Calculated properties

Q: What does r²SCAN give for F-doped Σ9 (114)[11̄0] symmetric tilt grain boundary of fcc Cu (most open Cu substitutional site, solute coverage 1/1.08 nm⁻²) (remark: this method missed its lab check)?
A: The segregation energy relative to a substitutional site in bulk Cu (negative = favorable segregation) is -0.21 eV.